DFT results

Compound & Symmetry & Theory & Re(ε) at 633 nm & Imaginary part of the dielectric function at 633 nm \\
\hline
HfMnGe & I4/mmm & DFT-r2SCAN & 4.3 & 15 \\
Ba2AlSi & Amm2 & DFT-r2SCAN & 5.9 & 12 \\
MnPt6Ga & P4/mmm & DFT-r2SCAN & 0.15 & 27 \\
La$_2$Pt$_3$AuSi$_4$ & P$\bar{4}$m2 & DFT-r2SCAN & 2.2 & 13 \\
BaPdPtGa5 & Imm2 & DFT-r2SCAN & -10 & 21 \\
MgCu$_2$In$_2$ & P$\bar{3}$m1 & DFT-r2SCAN & 16 & 33 \\
Sc$_2$WRuC$_3$ & Cm & DFT-r2SCAN & 1.5 & 20 \\
CaRhGa$_3$ & I4mm & DFT-r2SCAN & -16 & 16 \\
Sc4CuGa3 & R-3m & DFT-r2SCAN & 3.5 & 23 \\
Ti4TaCo & Cmmm & DFT-r2SCAN & 2.8 & 24 \\
CaTaRh & P4/nmm & DFT-r2SCAN & 6.7 & 16 \\
LaGa$_5$ & I4/mmm & DFT-r2SCAN & -4.4 & 28 \\
C14 Laves phase ScTc$_2$ & - & DFT-r2SCAN & -8.8 & 33 \\
RhGaSb & F$\bar{4}$3m & DFT-r2SCAN & -0.35 & 14 \\
Ca7As3N2 & Cmmm & r²SCAN+rVV10 & 6.1 & 0.82 \\
Zn$_3$Ga$_7$ & C2/m & DFT-r2SCAN & -41 & 23 \\